Simulation summary

m-hafnium oxide, Sc on the Hf site adjacent to Y on the Hf site
functional: PBE0
remark: the host may rearrange around Sc_Hf–Y_Hf(+2); the host may rearrange around Sc_Hf(+1); the host may rearrange around Y_Hf(+1)
binding energy (positive if they attract) (Sc_Hf(+1) + Y_Hf(+1) → Sc_Hf–Y_Hf(+2)): 1.17 eV